{"compound": "35 nm of Si with 4×10²⁰ cm⁻³ P on 4×10¹⁸ cm⁻³ B, after 0.001 s at 1175 °C", "method": "VASP (LDA)", "drive-in [nm]": 2.21, "sheet resistance [Ω/sq]": 148, "slope at the junction [nm/decade]": 0.532, "active dopant at the surface [10¹⁹ cm⁻³]": 32.1}